formula; symmetry; system; functional; remark; result
rhombohedral aluminum fluoride (011̄2)/orthorhombic silver metagermanate (010), lattice match 2; -; -; r2SCAN+rVV10 with HSE06 band edges; -; "ΔE_v (AlF₃ relative to Ag₂GeO₃) -5.28 eV; ΔE_c (AlF₃ relative to Ag₂GeO₃) 4.22 eV"
trigonal CaCd₂Sb₂(0001) on top of cubic indium phosphide (110); -; -; r2SCAN+rVV10; -; "interface separation energy 0.723 J/m2; shortest distance across the interface 2.53 angstrom; interface dipole barrier -0.485 eV"
cadmium scandium oxide (CdSc₂O₄); #62; -; DD-RSH-CAM with spin-orbit coupling; -; calculated bandgap difference (lowest direct − fundamental, DD-RSH-CAM) 0.15 eV
cubic gold(100)/hexagonal lanthanum fluoride selenide (101̄0) interface; -; -; r2SCAN+rVV10 with HSE06 band edges; this method failed a lab check: a barrier's change between two metals on one substrate; "electron barrier height 1.64 eV; hole barrier height 0.807 eV"
calcium aluminum arsenide (Ca₃AlAs₃); #62; -; r2SCAN+rVV10; -; "shear modulus 34 GPa; E 85 GPa"
hexagonal zirconium(101̄1) on top of hexagonal Al₅C₃N(0001), lattice match 2; -; -; r2SCAN+rVV10; -; "shortest distance across the interface 2.40 angstrom; interface dipole barrier 0.438 eV"
I-42d CuPN2(110) on Pmn21 Cu2CdSiSe4(010); -; -; r2SCAN+rVV10; -; "interface separation energy 0.660 J/m2; shortest distance across the interface 1.95 angstrom; interface dipole barrier 0.620 eV"
strontium copper oxide (SrCu₂O₂); #141; (100)-oriented surface; r2SCAN; may be polar; surface energy 0.96 J/m2
orthorhombic dinickel silicide (101) on top of trigonal CaCd₂P₂(0001); -; -; r2SCAN+rVV10; this method failed a lab check: work of separation; interface separation energy 1.66 J/m2
thallium(0001)/tantalum hemicarbide (011̄1); -; -; r2SCAN+rVV10; -; "work of interfacial separation per unit area 1.74 J/m2; work of adhesion (limited to the metal's work of cohesion) 0.938 J/m2; equilibrium contact angle 0 °; interfacial distance 2.53 angstrom"
cubic aluminum(111) on top of cubic argon(111); -; -; r2SCAN+rVV10; this method failed a lab check: work of separation; interface separation energy 0.146 J/m2
Fm-3m SrS(100) on R-3m Ba3As2O8(0001); -; -; r2SCAN+rVV10 with HSE06 band edges; -; "ΔE_v (SrS relative to Ba₃As₂O₈) 2.18 eV; ΔE_c (SrS relative to Ba₃As₂O₈) -0.673 eV"
Au₃Si gate on a-ZrO₂; -; -; r2SCAN; a learned potential made the glass; "separated-electrode WF 4.85 eV; ideal work of separation with unrelaxed surfaces 1.33 J/m2"
ordered Sn₀.₇₅Ge₀.₂₅; #115; -; r2SCAN; -; E_f 0.04 eV per atom
rhombohedral NaInS₂(101̄4) on top of cubic barium telluride (100); -; -; r2SCAN+rVV10; -; "interface separation energy 0.406 J/m2; shortest distance across the interface 3.07 angstrom; interface dipole barrier 0.297 eV"
2D heterostructure lanthanum oxychloride/tin monosulfide; -; -; HSE06 with r2SCAN's spin-orbit shift; -; "calculated band gap E_g of SnS 2.13 eV; calculated band gap E_g of LaOCl 5.90 eV"
Pnma MoO3(100) on R-3m RbSmS2(11-20); -; -; r2SCAN+rVV10 with HSE06 band edges; 4f levels left out; "ΔE_v (MoO₃ relative to RbSmS₂) -2.80 eV; ΔE_c (MoO₃ relative to RbSmS₂) -2.69 eV"
trigonal platinum diselenide (0001) on top of tetragonal Gd₂BiO₂(101), lattice match 2; -; -; r2SCAN+rVV10; -; "interface separation energy 0.638 J/m2; shortest distance across the interface 2.87 angstrom; V_CPD 2.75 eV"
trigonal Ti₃O(0001)/cubic magnesium sulfide (100) interface; -; -; r2SCAN+rVV10 with HSE06 band edges; this method failed a lab check: a barrier's change between two metals on one substrate; "electron barrier height 0.105 eV; hole barrier height 3.73 eV"
trigonal discandium carbide (0001) on top of hexagonal barium aluminate (0001); -; -; r2SCAN+rVV10; -; "shortest distance across the interface 2.20 angstrom; interface dipole barrier 1.85 eV"
platinum silicide/silicon(001) Schottky junction; -; -; r2SCAN; -; interface energy E_int 0.825 J/m2
Ca3AsI3; I4132; -; r2SCAN+rVV10; -; atomic volume 33.8 Å^3/atom
Lu₃Si₅/CdZnTe₂(001) Schottky junction; -; -; r2SCAN with HSE06 band edges; "this method failed a lab check: a barrier's change between two contacts on one III–V crystal; this method failed a lab check: a barrier's change between two nitrides or other such compounds on Si or Ge"; "electron barrier height 0.637 eV; hole barrier height 0.840 eV"
scandium lead oxide (Sc₄Pb₂O); #139; -; r2SCAN; -; "theoretical density 6.98 g/cc; decomposition energy (negative if stable) 62 meV per atom; atomization energy per atom 4.82 eV per atom; DOS at the Fermi level 0.41 per eV per atom"
cubic copper(110) on top of rhombohedral Ag₃AsSe₃(112̄0); -; -; r2SCAN+rVV10; -; "shortest distance across the interface 2.35 angstrom; interface dipole barrier -0.0130 eV"
I-42d ZnSnP2(110) on Pm-3m SrTiO3(110); -; -; r2SCAN+rVV10; -; "interface separation energy 1.16 J/m2; shortest distance across the interface 2.07 angstrom; interface dipole barrier 1.30 eV"
indium aluminum phosphide (InAl₂P₃); #44; -; r2SCAN+rVV10; -; net magnetization 0.00 μ_B/atom
ScW gate on a-SiO₂; -; -; r2SCAN with HSE06 band edges; "a learned potential made the glass; doubtful"; hole barrier height 5.89 eV
cubic aluminum(110) on top of tetragonal zinc germanium arsenide (110); -; -; r2SCAN+rVV10; this method failed a lab check: work of separation; interface separation energy 1.19 J/m2
P4/mmm Sr2Nb5O9(001) on P63/mmc Ru(10-10); -; -; r2SCAN+rVV10; -; "interface separation energy 2.79 J/m2; shortest distance across the interface 2.20 angstrom; V_CPD -1.87 eV"
nickel(111)/zinc metatitanate (0001); -; -; r2SCAN+rVV10 with HSE06 band edges; -; electron barrier height 2.03 eV
hexagonal Yb₃Si₅(101̄0)/trigonal Ge₂As₂Te₅(0001) interface; -; -; r2SCAN+rVV10 with HSE06 band edges; this method failed a lab check: a barrier's change between two metals on one substrate; "electron barrier height -0.0994 eV; hole barrier height 0.551 eV"